When Cu₃KRb₂As₂ (R3̄m, rhombohedral) is calculated with DFT (PBEsol), the transverse acoustic velocity vT in polycrystalline form is 1.415 km s⁻¹ and the ΘD (elastic) is 160.2 K.
When Ni₂ZrMg (P4₂/mmc, tetragonal) is calculated with PET-OMat-S (machine-learned potential), the transverse acoustic velocity vT in polycrystalline form is 2.447 km s⁻¹ and the ΘD (elastic) is 327.2 K.
We ran MACE-MPA-0 (machine-learned potential) on Al₄Cu₂MoNb (C2, monoclinic) and found that its transverse acoustic velocity vT in polycrystalline form is 3.096 km s⁻¹ and its ΘD (elastic) is 420.6 K.
We ran DFT (PBEsol) on PdIrMnTi (P4₂/mmc, tetragonal) and found that its transverse acoustic velocity vT in polycrystalline form is 2.819 km s⁻¹ and its ΘD (elastic) is 389.0 K.
We ran PET-MAD-S 1.6 (machine-learned potential) on Ag₂Ir₂Ca₃SrN₂ (Pmna, orthorhombic) and found that its transverse acoustic velocity vT in polycrystalline form is 2.317 km s⁻¹ and its ΘD (elastic) is 281.2 K.
When Pt5Co2Sn (I4/mmm) (on the lattice of Ni5Co2Sn) is calculated with r2SCAN meta-GGA, the transverse acoustic velocity vT in polycrystalline form is 3.090 km s⁻¹ and the ΘD (elastic) is 457.1 K.
We ran DFT (PBEsol) on NbCu₃Se₃Te (R3m, rhombohedral) and found that its transverse acoustic velocity vT in polycrystalline form is 2.062 km s⁻¹ and its ΘD (elastic) is 240.4 K.
When CuFeTa₂ (P4/mmm, tetragonal) (in the unit cell of Hf₂FeCu) is calculated with r2SCAN meta-GGA, the transverse acoustic velocity vT in polycrystalline form is 1.664 km s⁻¹ and the ΘD (elastic) is 222.2 K.
When CuCo₉WNb (R3m, rhombohedral) is calculated with DFT (PBEsol), the transverse acoustic velocity vT in polycrystalline form is 3.185 km s⁻¹ and the ΘD (elastic) is 473.5 K.
When InB₆As₇ (R3, rhombohedral) is calculated with r2SCAN meta-GGA, the transverse acoustic velocity vT in polycrystalline form is 4.326 km s⁻¹ and the ΘD (elastic) is 570.0 K.
We ran DFT (PBEsol) on Co₈MoWTa₂ (P3m1, trigonal) and found that its transverse acoustic velocity vT in polycrystalline form is 3.127 km s⁻¹ and its ΘD (elastic) is 456.0 K.
When Fe6C3N2 (R-3m) (on the lattice of Al6C3N2) is calculated with DFT (PBEsol) (remark: doubtful), the transverse acoustic velocity vT in polycrystalline form is 2.756 km s⁻¹ and the ΘD (elastic) is 405.7 K.
When Cu₂Ca₂AsSb (Ama2, orthorhombic) is calculated with PET-OMAD-S (machine-learned potential), the transverse acoustic velocity vT in polycrystalline form is 2.713 km s⁻¹ and the ΘD (elastic) is 324.6 K.
When SiN (silicon mononitride) (Pnnm, orthorhombic) (pressure: 8 GPa) is calculated with DFT (PBEsol), the transverse acoustic velocity vT in polycrystalline form is 5.266 km s⁻¹ and the ΘD (elastic) is 761.9 K.
When MoInNaF₆ (P312, trigonal) is calculated with DFT (PBEsol), the transverse acoustic velocity vT in polycrystalline form is 1.452 km s⁻¹ and the ΘD (elastic) is 187.2 K.
We ran r2SCAN meta-GGA on Y₂SrTe₄ (P2/m, monoclinic) and found that its transverse acoustic velocity vT in polycrystalline form is 2.069 km s⁻¹ and its ΘD (elastic) is 204.6 K.
When Zr₆GeBi₂ (P6̄2c, hexagonal) is calculated with MACE-MPA-0 (machine-learned potential), the transverse acoustic velocity vT in polycrystalline form is 2.460 km s⁻¹ and the ΘD (elastic) is 289.1 K.
We ran r2SCAN meta-GGA on InGa3AsSb3 (Amm2) and found that its transverse acoustic velocity vT in polycrystalline form is 2.439 km s⁻¹ and its ΘD (elastic) is 263.1 K.
We ran PET-OMat-S (machine-learned potential) on GaZn₂Pd₄Mg (Amm2, orthorhombic) and found that its transverse acoustic velocity vT in polycrystalline form is 2.140 km s⁻¹ and its ΘD (elastic) is 291.0 K.
When Au₃InO₆ (P1̄, triclinic) is calculated with DFT (PBEsol) (remark: doubtful: it relaxed to a cell whose proportions differ from the given one's by over 8%), the transverse acoustic velocity vT in polycrystalline form is 1.758 km s⁻¹ and the ΘD (elastic) is 247.8 K.
We ran PET-OMAD-S (machine-learned potential) on SnCdCu₂Se₃Te (Amm2, orthorhombic) and found that its transverse acoustic velocity vT in polycrystalline form is 1.780 km s⁻¹ and its ΘD (elastic) is 202.9 K.
When CoRh₂MgC (P4/mmm, tetragonal) is calculated with r2SCAN meta-GGA, the transverse acoustic velocity vT in polycrystalline form is 3.541 km s⁻¹ and the ΘD (elastic) is 508.2 K.
When GaAlNp (P3m1, trigonal) is calculated with PET-OMat-S (machine-learned potential), the transverse acoustic velocity vT in polycrystalline form is 2.134 km s⁻¹ and the ΘD (elastic) is 265.2 K.
We ran PET-OMAD-S (machine-learned potential) on AuAgTa₃ (Fmm2, orthorhombic) (ordered, space group Fmm2) and found that its transverse acoustic velocity vT in polycrystalline form is 1.937 km s⁻¹ and its ΘD (elastic) is 251.3 K.